formula & symmetry & system & method & theoretical band gap [eV] & measured \\
\hline
Cd3SnTe4 & No. 121 & - & HISS+SOC & 1.36 & - \\
Hf2GaSb3 & P-4m2 & at 6 GPa & vdW-DF3-opt2 & 0.00 & - \\
HgAu2GeTe4 & No. 121 & fixed Au2HgSiTe4 cell & HSE03 & 0.00 & - \\
BiNa2Cs & No. 225 & fixed CsNa2Sb cell & SOGGA & 0.23 & - \\
Y2CaS3O & No. 8 & - & DD-r2SCANH & 4.18 & - \\
LaYFe2Ge2Si4 & Amm2 & - & r2SCAN meta-GGA & 0.00 & - \\
Ga4PBiSb2 & No. 25 & - & rev-vdW-DF2 & 0.00 & - \\
B2NP & No. 31 & -2.25% uniaxial strain parallel to [010] & HSE06 hybrid DFT & 1.50 & - \\
YSH & No. 194 & biaxial ε_∥ = +2%, (11-20) plane & HSE06 hybrid DFT & 2.86 & - \\
Al2GaP2As & No. 156 & +2% strain along [11-20], no Poisson relaxation & AK13 & 2.33 & - \\
BaCa3S4 & Cmmm & +4.5% shear strain between [001] and [100] & r2SCAN+rVV10 & 2.48 & - \\
RuPdSi & F-43m & - & HSE06 hybrid DFT & 0.00 & - \\
MoTiP & No. 59 & - & DFT (PBEsol) & 0.00 & - \\
AlGa2NAs2 & No. 8 & - & DFT (PBEsol) & 0.00 & - \\
BiCa & No. 194 & biaxial ε_∥ = -1.6%, (0001) plane & HSE06 hybrid DFT & 0.00 & - \\
CdFeRhSc & No. 216 & - & HSE06 hybrid DFT & 0.00 & - \\
Al2ZnTe4 & No. 111 & - & v2-sregTM & 1.83 & - \\
HfY2O5 & No. 63 & fixed La2HfO5 cell & DFT (PBEsol) & 3.82 & - \\
BiScAs2O8 & No. 30 & - & HISS & 5.58 & - \\
CuAgZnSiS4 & I-4 & - & HSE06 hybrid DFT & 2.41 & - \\
Ti3Ru & Immm & +2% biaxial strain in the (001) plane, other dimensions held & r2SCAN+SOC & 0.00 & - \\
Ti3Zr3Ge2Si & No. 189 & - & rMS-RPBEl & 0.00 & - \\
chalcopyrite ZnSiN2 & - & - & HSE06 hybrid DFT & 4.58 & - \\
Sn2PbCaTe4 & No. 10 & - & r2SCAN meta-GGA & 0.76 & - \\
Ge3Si4 & No. 160 & - & HSE06 hybrid DFT & 0.95 & - \\
ScCs3F6 & No. 87 & - & HSE06 hybrid DFT & 8.43 & - \\
Ga2HgPdLa & No. 22 & - & HSE06 hybrid DFT & 0.00 & - \\
TaHf2C3 & No. 164 & - & HSE06 hybrid DFT & 0.00 & - \\
Co3Ru & No. 166 & - & HISS & 0.00 & - \\
CuMoTiHf & No. 99 & fixed HfTiMoPd cell & WC & 0.00 & - \\
PtSnHfSe6 & No. 146 & - & HSE06+D3(BJ) & 1.10 & - \\
SnAlCuSe4 & No. 82 & biaxial ε_∥ = -1%, (001) plane & DD-RSH-CAM & 2.09 & unstrained SnAlCuSe4 (tetragonal): band gap 1.9 eV \\